Computed values

(110)-oriented fcc Cu surface, 8.8 Å film by DFT (PBEsol) -> work function 4.48 eV; vs lab value: work function 4.5 eV (single crystal, (110) face, angle-resolved photoemission)